[r2SCAN+rVV10] β-Si3N4(0001) surface terminated with 6.0 OH nm⁻² and 6.0 NH nm⁻², reaction O-H* + SiMe3(NMe2) → O-SiMe3* + HNMe2 (SiMe3(NMe2) = (dimethylamino)trimethylsilane), 1.50 nm² cell (remark: not checked against measurements; the slab has a lower form): reaction energy to the adsorbed products, relative to the separated reactants = -1.50 eV, reaction energy from the separated reactants to the separated products = -0.99 eV, energy cost of desorbing the volatile by-product = 0.51 eV
[RPBE//rev-vdW-DF2] cleavage of chlorine from surface-bound SiClI3, with SiI3 and Cl both staying adsorbed, on NbSi2(10-12) terminated by silicon (remark: not checked against measurements): reaction energy E_rxn, non-interacting separate adsorbates = -1.13 eV
[optB88-vdW//r2SCAN+rVV10] dried amorphous SiO2, with strained, exposed Si and 1.4 free OH per nm², reaction MoO2Cl2 → MoO2Cl2* (in which the surface's O-Si bond parts) at a full inhibitor layer of butanethiol (bound by BuSH → C4H9S* + H*; 0.7 per nm²), 1.45 nm² cell (remark: not checked against measurements; one patch of a glass that a learned potential made; the slab has a lower form): reaction energy to the adsorbed products, relative to the separated reactants = -1.43 eV
[RPBE//rev-vdW-DF2] surface step Rh(CH2CHCH2)(CO)2* + H* → Rh(CO)2* + CH3CHCH2* on the (111) face of rhodium (remark: this method puts whole depositions too far uphill): reaction energy E_rxn, non-interacting separate adsorbates = 0.41 eV